First-principles data

solute carbon at the asymmetric (8 -9 1 5)/(4 -3 -1 -15) interface between two hcp ruthenium grains misoriented by 86°, minimum-energy arrangement found, solute density 1.93 atoms nm⁻²
functional: RPBE
remark: not checked against measurements
segregation energy from its most stable site in bulk Ru, mean per solute atom (negative if bound): -1.36 eV